Computed values

A surface Al atom (bonded to 4 O, and to O of the adsorbate; 1.6 Å below the adsorbate-free surface's top heavy atom) beside intact adsorbed acetic acid on α-Al2O3 with a hydroxylated (0001) facet carrying terminal OH at 5.1 nm⁻² and bridged OH at 5.1 nm⁻² (θ = 0.73 nm⁻²) was studied in PBEsol ΔSCF on r²SCAN+rVV10 geometries (remark: a bond of the surface opens), where its core-level Al 2p3/2 binding-energy shift (relative to the substrate's own line) equals 0.74 eV. Within PBEsol ΔSCF on r²SCAN+rVV10 geometries, a surface Al atom (bonded to 3 N and F; 1.8 Å below the adsorbate-free surface's top heavy atom) beside intact adsorbed TiCl4 on AlN(0001) with 75% F coverage relative to the top-layer Al sites (θ = 1.00 nm⁻²) (remark: its lab check passed, but had no case like this; the slab has an unscreened polarization field; the slab's own field lowers the top's lines by roughly 0.55 eV against the substrate's; a bond of the surface opens) is found to have a core-level Al 2p3/2 binding-energy shift (relative to the substrate's own line) of 0.82 eV.